Computed values

Calculations on the Cr(Zr) defect in Sr₇Zr(BO₃)₆ [R-3, #148] with r²SCAN with HSE06 band edges yield a double donor level (2+/+) above E_v of 0.25 eV, a double donor level (2+/+) below E_c of 5.62 eV, a donor level (+/0) above E_v of 0.90 eV, a donor level (+/0) below E_c of 4.97 eV, an acceptor level (0/-) above E_v of 1.86 eV and an acceptor level (0/-) below E_c of 4.01 eV.

Calculations on the Oᵢ defect in Sr₂Zr₃O₈ [C2/m, #12] with HSE06 (remark: further charges may be stable) yield a triple donor level (3+/2+) above E_v of 0.32 eV, a triple donor level (3+/2+) below E_c of 5.18 eV, a transition level (2+/0) above E_v of 0.96 eV, a transition level (2+/0) below E_c of 4.55 eV, a transition level (0/2-) above E_v of 2.66 eV and a transition level (0/2-) below E_c of 2.85 eV.